First-principles data

* Ag3PtAlGa (Pm): HSE06 (remark: doubtful: it includes the strain energy of another functional's geometry) energy of mixing from Ag4AlGa and Pt4AlGa in the Pmc21 structure -58.09 meV/atom